Formula, Case, Method, Remark, Ni 2p3/2 binding energy shift relative to the substrate peak [eV]
"clean NiSi(010) (Pnma setting, b the shortest axis)", "surface Ni atom (bonded to 4 Si, and to Cl of the adsorbate; 0.2 Å above the adsorbate-free surface's top heavy atom) beside intact adsorbed GaCl3, surface coverage 0.89 nm⁻²", PBEsol ΔSCF on r2SCAN+rVV10 geometries, "its lab check passed, but had no case like this; the thin slab distorts; the surface is metastable, as it has a lower form; partly dissociated, with a bond stretched by over 18%; at best metastable, as a reacted form is lower", -0.79